DFT results

tetragonal Ba2TiNbO6 (space group No. 123) | revPBE | DOS near EF (about ±0.2 eV): 0.202 states/eV per atom
hexagonal Co4InGa (space group No. 187) | PBEsol | DOS near EF (about ±0.2 eV): 1.681 states/eV per atom | spin polarization near EF: -64.71 % | maximum atom-resolved spin moment: 1.312 Bohr magnetons
FeCoO4, two-dimensional structure | PBEsol | DOS near EF (about ±0.2 eV): 0.590 states/eV per atom | spin polarization near EF: -85.98 % | maximum atom-resolved spin moment: 1.883 Bohr magnetons
hexagonal EuCo3Ag2 (space group No. 191) | PBE (remark: doubtful) | DOS near EF (about ±0.2 eV): 1.652 states/eV per atom | spin polarization near EF: 11.05 %
orthorhombic PdAg3 (space group No. 58) | vdW-DF-cx | DOS near EF (about ±0.2 eV): 0.354 states/eV per atom
YMoSe3 (space group P3m1), +1.2% biaxial strain in the (0001) plane | PBE | DOS near EF (about ±0.2 eV): 0.555 states/eV per atom | spin polarization near EF: -8.21 % | maximum atom-resolved spin moment: 1.051 Bohr magnetons
B2 CaHg | PBE+D3 | DOS near EF (about ±0.2 eV): 0.566 states/eV per atom | mean carrier speed at the Fermi energy: 7.842 10⁵ m/s | VRH shear modulus G: 22.82 GPa | aggregate Young's modulus Y (VRH): 57.31 GPa | elastic constant C11: 61.24 GPa | elastic constant C12: 28.05 GPa
CrB-type CaSi (space group Cmcm) | PBE | DOS near EF (about ±0.2 eV): 0.453 states/eV per atom | mean carrier speed at the Fermi energy: 3.740 10⁵ m/s
HfZrN2 (space group P-6m2) | AM05 | DOS near EF (about ±0.2 eV): 0.270 states/eV per atom
rock-salt aluminum phosphide (space group No. 225) | PBEsol | DOS near EF (about ±0.2 eV): 0.329 states/eV per atom | mean carrier speed at the Fermi energy: 6.640 10⁵ m/s | relative energy vs. the wurtzite polymorph: 205.8 meV atom⁻¹
PtZnSb3 (space group I4mm) | PBE+D3(BJ) | DOS near EF (about ±0.2 eV): 0.512 states/eV per atom
trigonal FeCo2Si6 (space group No. 164), under uniaxial strain of +1% in the [0001] direction | PBE | DOS near EF (about ±0.2 eV): 0.527 states/eV per atom
In (space group I4/mmm) | r2SCAN | DOS near EF (about ±0.2 eV): 0.439 states/eV per atom | mean carrier speed at the Fermi energy: 15.87 10⁵ m/s | elastic constant C11: 47.25 GPa | elastic constant C12: 42.38 GPa | elastic constant C13: 39.18 GPa | elastic constant C33: 46.07 GPa [observed: C11 = 45.4 GPa (body-centered tetragonal, single crystal, 298 K, adiabatic), C12 = 39.7 GPa (bct, single crystal, 300 K), C13 = 41.51 GPa (tetragonal, single crystal, 300 K, adiabatic), C33 = 45.1 GPa (tetragonal, single crystal)]
rhombohedral Ge2Si3C3Sn2 (space group No. 160), +2.4% biaxial strain parallel to (0001) | PBE | DOS near EF (about ±0.2 eV): 0.094 states/eV per atom | elastic strain energy: 13.29 meV atom⁻¹ | average in-plane stress (tensile positive): 5.043 GPa
trigonal AgAuCuSn (space group No. 156) | revTPSS | DOS near EF (about ±0.2 eV): 0.388 states/eV per atom | mean carrier speed at the Fermi energy: 9.226 10⁵ m/s
monoclinic Sr2Ga3Al5 (space group No. 3) | TPSS | DOS near EF (about ±0.2 eV): 0.237 states/eV per atom
orthorhombic PtNiGeSi (space group No. 31), +0.8% biaxial strain parallel to (100) | LDA | DOS near EF (about ±0.2 eV): 0.288 states/eV per atom | elastic strain energy: 1.007 meV atom⁻¹ | average in-plane stress (tensile positive): 1.519 GPa
orthorhombic CoPdB (space group No. 69), in the unit cell of CoNiB | WC | DOS near EF (about ±0.2 eV): 0.607 states/eV per atom | spin polarization near EF: -9.64 % | maximum atom-resolved spin moment: 0.422 Bohr magnetons
WC-type niobium nitride (space group No. 187), +0.75% biaxial strain parallel to (0001) | rev-vdW-DF2 | DOS near EF (about ±0.2 eV): 0.120 states/eV per atom | elastic strain energy: 2.729 meV atom⁻¹ | average in-plane stress (tensile positive): 5.292 GPa
orthorhombic Pd2GeSi (space group No. 31) | RPBE | DOS near EF (about ±0.2 eV): 0.311 states/eV per atom
trigonal NbTiSe3Te (space group No. 156) | r2SCAN+rVV10 (remark: doubtful: the average over energy may be far from the value at the Fermi level itself, and can even change the other way) | DOS near EF (about ±0.2 eV): 0.758 states/eV per atom
tetragonal WAs (space group No. 109) | rev-vdW-DF2 | DOS near EF (about ±0.2 eV): 0.662 states/eV per atom | mean carrier speed at the Fermi energy: 3.969 10⁵ m/s
A15 Nb3Ir | r2SCAN | DOS near EF (about ±0.2 eV): 0.556 states/eV per atom
tetragonal ZrNbN2 (space group No. 123), under uniaxial strain of +1.5% in the [100] direction | PW91 | DOS near EF (about ±0.2 eV): 0.468 states/eV per atom
tetragonal TiNbCuAl5 (space group No. 123), +2% biaxial strain in (001), no Poisson relaxation | r2SCAN | DOS near EF (about ±0.2 eV): 0.745 states/eV per atom | elastic strain energy: 11.70 meV atom⁻¹ | average in-plane stress (tensile positive): 5.850 GPa
cubic LiIrAl2 (space group No. 225) | PBEsol | DOS near EF (about ±0.2 eV): 0.389 states/eV per atom | mean carrier speed at the Fermi energy: 7.793 10⁵ m/s | VRH shear modulus G: 67.36 GPa | aggregate Young's modulus Y (VRH): 174.9 GPa | elastic constant C11: 186.8 GPa | elastic constant C12: 123.8 GPa
NiAs-type PtSb (space group No. 194), in the unit cell of MnSb | PBE | DOS near EF (about ±0.2 eV): 0.468 states/eV per atom
monoclinic MnFe2CoNi2 (space group No. 10), under uniaxial strain of +1.6% in the [010] direction | LDA | DOS near EF (about ±0.2 eV): 0.777 states/eV per atom | spin polarization near EF: -54.10 % | maximum atom-resolved spin moment: 3.397 Bohr magnetons
tetragonal CrNbN2 (space group No. 123) | PBE | DOS near EF (about ±0.2 eV): 0.444 states/eV per atom | mean carrier speed at the Fermi energy: 6.134 10⁵ m/s | spin polarization near EF: -1.52 % | maximum atom-resolved spin moment: 2.280 Bohr magnetons
hexagonal niobium dicarbide (NbC2) (space group No. 191), in the unit cell of NbB2 | PBE | DOS near EF (about ±0.2 eV): 0.521 states/eV per atom | mean carrier speed at the Fermi energy: 7.519 10⁵ m/s
SbAs (space group R3m), +3% shear strain between [11-20] and [0001] | r2SCAN+D3(BJ) | DOS near EF (about ±0.2 eV): 0.067 states/eV per atom | elastic strain energy: 3.071 meV atom⁻¹ | shear component of the stress tensor: 1.291 GPa
PdMnTe2Se2 (space group P2/m) | PBEsol | DOS near EF (about ±0.2 eV): 0.555 states/eV per atom | spin polarization near EF: -28.80 % | maximum atom-resolved spin moment: 2.650 Bohr magnetons